transition-state theory on optB88-vdW//r2SCAN+rVV10 run on disordered RuO2 layer on Ru(0001), with 3.8 OH per nm² (a model of ruthenium's native oxide), reaction O-H* + Ru(acac)3 → O-Ru(acac)2* + Hacac (Ru(acac)3 = tris(acetylacetonato)ruthenium), 1.57 nm² cell, gas at 10 Pa (remark: r2SCAN+rVV10 missed its lab check on sticking probabilities; its electronic state is in doubt; one patch of a glass that a learned potential made) finished: log10(net TOF / s⁻¹) at 150 °C, without competing reactions = -0.1, log10(net TOF / s⁻¹) at 250 °C, without competing reactions = 1.4, log10(net TOF / s⁻¹) at 350 °C, without competing reactions = 0.5, log10(net TOF / s⁻¹) at 450 °C, without competing reactions = -0.2
r2SCAN+rVV10 run on TiN(100) (clean surface), reaction Mo(cht)(CO)3 → Mo(cht)(CO)2* + CO* (Mo(cht)(CO)3 = tricarbonyl(cycloheptatriene)molybdenum) at a full inhibitor layer of aniline (bound by aniline → C6H6N* + ½ H2; 4.5 per nm²), 1.78 nm² cell (remark: not checked against measurements; from a constrained structure, not a true saddle; the inhibitors move aside, over an unknown barrier) finished: apparent activation energy relative to the separated reactants = 4.28 eV, barrier height measured from the adsorbed state = 4.80 eV, ΔETS, inhibited minus uninhibited surface, each at its best site = 5.34 eV